1. Na2CuNiF6 (P21/c), element: Na: r²SCAN mean binding energy E_b of the Na atoms 5.14 eV, mean deinsertion voltage from the starting composition to the Na-free host 5.14 V, ΔV/V_0 on Na insertion (V_0 = volume of the Na-free host) 27.4 %, ΔE vs. competing phases (all Na extracted) 18 meV/atom, cathode specific energy vs. Na metal 976 Wh/kg